DFT results

non-crystalline InGaZnO4, In atom (bonded to 6 O; 3.23 Å from the defect) at interstitial H (charge -1; as H on metal; nearest metals Zn at 1.6 Å, Zn at 1.7 Å, In at 3.2 Å, In at 3.2 Å and Ga at 3.3 Å) by LAK on r²SCAN geometries (remark: such values missed their lab check, which had only other elements; a learned potential made the glass; usually not the lowest form at this charge) => ¹¹⁵In quadrupolar coupling constant C_Q 319 MHz